Computed values

Task: estimate the DFT-LDA result for a sheet of Bi2SbGaTe6 (Pm) (1 layer) (remark: doubtful).
Answer: E_vac − E_CBM 4.9 eV